Simulation summary

Pt2VTa (P4/mmm)
functional: DFT (LDA)
remark: doubtful: it includes the strain energy of another functional's geometry
energy of mixing from VPt and TaPt in the P4/mmm structure: -7.426 meV/atom